- Sn4ZnSb5 (space group R3m): r2SCAN+rVV10 reflection dip wavelength λ_dip 610 nm, minimum reflectance of the dip 35 %
- Ga2Au2YLa (space group P-3m1): DFT (r2SCAN) reflection dip wavelength λ_dip 410 nm, minimum reflectance of the dip 34 %
- 4H-CrBaO3: r2SCAN+U reflection dip wavelength λ_dip 700 nm, minimum reflectance of the dip 10 %
- La2Pt4AgAl3 (space group P-4m2): DFT (r2SCAN) reflection dip wavelength λ_dip 470 nm, minimum reflectance of the dip 40 %